Calculated properties

Compound & Space group & Case & Functional & Mean atomic volume [Å3/atom] \\
\hline
Tl2ZnF4 & I4/mmm & +1% biaxial strain in the (001) plane & PET-MAD-S 1.6 (machine-learned potential) & 17 \\
monoclinic PtCu & C2, #5 & -3.6% biaxial strain in the (100) plane & r²SCAN & 13 \\
tetragonal Ti6RuRh & I4/mmm, #139 & - & r2SCAN+SOC & 16 \\
monoclinic Pb5Sn2S7 & C2/m, #12 & at 2 GPa & r²SCAN & 25 \\